Si diffusion along the coincidence interface of Rh(111) with Si-terminated 3C-SiC(111) (matched at 4:3 surface cells, rotated by 30°, SiC strained by 0.7% and 0.7%) was studied in PBEsol (remark: the same calculation in r2SCAN missed its lab check; an idealized interface), where its energy of the substitutional Si above the most stable state of Si there equals 0.00 eV, its energy of the pair of substitutional Si and a vacancy on Rh sites above the most stable state of Si there equals 1.55 eV and its energy of the Si interstitial or interstitialcy above the most stable state of Si there equals 2.41 eV.